Crystal & Symmetry & System & Theory & Theoretical band gap [eV] \\
\hline
Ni2LaAs2 (100) surface & P4/nmm, #129 & 8.4 Å film & DFT-PBE & 0.00 \\